According to r²SCAN+rVV10, Ra4RhI4 (C2/m, #12) has a mean Bader atomic volume of radium of 35.7 Å3, a mean Bader atomic volume of rhodium of 45.0 Å3 and a mean Bader atomic volume of iodine of 56.7 Å3.